Simulation summary

r²SCAN+rVV10 predicts that H$_2$S on hydroxyl-covered monoclinic HfO$_2$ ($\bar{1}$11) with μ1-OH, bridging OH and H$_2$O densities of 2.3, 2.3 and 2.3 nm⁻², respectively (coverage 0.76 × 10¹⁴ cm⁻², molecular state) (remark: not checked against measurements; at best metastable, as a reacted form is lower in r2SCAN+rVV10) has an adsorbate binding energy E$_b$ (more negative = stronger binding) of -0.69 eV.
RPBE-D3//r²SCAN+rVV10 predicts that EtCOOH adsorbed on amorphous SiO2 with 4.1 OH per nm² (coverage 0.69 × 10¹⁴ cm⁻², molecular state) (remark: the same calculation in r2SCAN+rVV10 missed its lab check; one small patch, and a learned potential made the glass; the surface is metastable, as it has a lower form) has an adsorbate binding energy E$_b$ (more negative = stronger binding) of -1.05 eV.
optB88-vdW//rev-vdW-DF2 predicts that CH2CCHCCH adsorbed on Mo(110) (remark: the same calculation in rev-vdW-DF2 missed its lab check) has an adsorption energy ΔE$_{ads}$ (exothermic negative) of -5.69 eV and an energy of formation from CH$_4$(g) and H$_2$(g) of 3.55 eV.
r²SCAN+rVV10 gives HfCp2Me2 adsorbed on bare β-Mo2N(001) (coverage 0.69 × 10¹⁴ cm⁻², molecular state) (remark: this method missed its lab check; partly dissociated, with a bond stretched by over 18%; the surface is metastable, as it has a lower form) an adsorbate binding energy E$_b$ (more negative = stronger binding) of -2.53 eV.
RPBE-D3//r²SCAN+rVV10 gives HfI$_4$ on fluorinated α-Al$_2$O$_3$(0001) with 15.3 bridging F/nm² (coverage 0.73 × 10¹⁴ cm⁻², molecular state) (remark: not checked against measurements) an adsorbate binding energy E$_b$ (more negative = stronger binding) of -0.54 eV.
r²SCAN+rVV10 gives BH$_3$ on H-terminated Si$_{0.5}$Ge$_{0.5}$(100)-(2×1), with one H per dimer atom (coverage 0.82 × 10¹⁴ cm⁻², molecular state) (remark: not checked against measurements; one random arrangement of the alloy; counts from the monomer, though the vapour can be largely dimers) an adsorbate binding energy E$_b$ (more negative = stronger binding) of -0.89 eV.
optB88-vdW//rev-vdW-DF2 predicts that Al(CH3CH(CH2)CH3)2I adsorbed on Al-terminated Al3Ta(110) (remark: the same calculation in rev-vdW-DF2 missed its lab check; some starts fell apart, so it may be short-lived) has an adsorption energy ΔE$_{ads}$ (exothermic negative) of -1.72 eV and a reaction energy to form it from solid aluminum and gaseous CH$_4$, HI and H$_2$ of 2.16 eV.
r²SCAN+rVV10 predicts that InCl3 adsorbed on β-Si3N4(0001) with 6.0 NH2 and 6.0 NH per nm² (coverage 0.67 per nm², intact) (remark: not checked against measurements; counts from the monomer, though the vapour can be largely dimers) has an adsorbate binding energy E$_b$ (more negative = stronger binding) of -2.03 eV.
rev-vdW-DF2//r²SCAN+rVV10 predicts that SiH$_3$(NiPr$_2$) on an AlN(0001) slab with NH$_2$ on three out of four top Al atoms and NH$_3$ on the others (coverage 1.00 × 10¹⁴ cm⁻², molecular state) (remark: not checked against measurements; the slab has an unscreened polarization field) has an adsorbate binding energy E$_b$ (more negative = stronger binding) of -0.47 eV.
rev-vdW-DF2 gives SiMe3(NEt2) adsorbed on W(110), with half a layer of O in threefold hollows (2×1) (coverage 0.88 × 10¹⁴ cm⁻², molecular state) (remark: not checked against measurements) an adsorbate binding energy E$_b$ (more negative = stronger binding) of -0.82 eV.
rev-vdW-DF2//r²SCAN+rVV10 predicts that CO over fluorinated c-Y$_2$O$_3$(111) (bixbyite, 3.1 F_br per nm²) (coverage 0.52 × 10¹⁴ cm⁻², molecular state) (remark: not checked against measurements) has an adsorbate binding energy E$_b$ (more negative = stronger binding) of -0.40 eV.
ωB97M-V//r²SCAN+rVV10 gives SiH$_4$ adsorbed on a bare anatase TiO$_2$(001) slab (coverage 0.78 × 10¹⁴ cm⁻², molecular state) (remark: not checked against measurements; the real surface's reconstruction is left out; at best metastable, as a reacted form is lower in r2SCAN+rVV10) an adsorbate binding energy E$_b$ (more negative = stronger binding) of -1.14 eV.